formula & theory & remark & 0 K thermochemical threshold energy [eV] \\
\hline
gas-phase ion-pair formation e⁻ + SbH2(vinyl) → SbH(vinyl)⁺ + H⁻ + e⁻ & CCSD(T)//ωB97X-D3(BJ) & not checked against measurements & 9.78 \\
gas-phase dissociative electron attachment e⁻ + AlMe(iBu) → Al(iBu) + CH3⁻ & B2GP-PLYP-D3(BJ)//ωB97X-D3(BJ) & not checked against measurements & 1.96 \\